Within r²SCAN+rVV10 shifted to the HSE06 gap, monoclinic B₅H₁₁ (P2₁/c, monoclinic) is found to have a refractive index at long wavelengths of 1.65, an electronic permittivity of 2.72, a refractive index at 589 nm of 1.67, a birefringence at long wavelengths of 0.092, a birefringence at 589 nm of 0.101 and a Abbe number of 43. PbPtH2F8 (C2/m) was studied in HSE06 hybrid DFT, where its theoretical least direct gap equals 4.50 eV, its theoretical band gap with spin-orbit coupling equals 3.97 eV and its theoretical least direct gap with spin-orbit coupling equals 4.41 eV. Within r²SCAN+rVV10, orthorhombic La₂ZnS₄ (Pnma, orthorhombic) is found to have a bulk modulus of 60 GPa. Ta2CTe2 (R-3m) was studied in r²SCAN+rVV10, where its plasma frequency equals 2.54 eV, its rms Fermi velocity equals 4.79 ×10⁵ m/s, its resistivity times mean free path equals 40.5 ×10⁻¹⁶ Ω m², its lowest plasma frequency equals 0.75 eV, its highest plasma frequency equals 3.06 eV and its resistivity times mean free path along best axis equals 27.9 ×10⁻¹⁶ Ω m².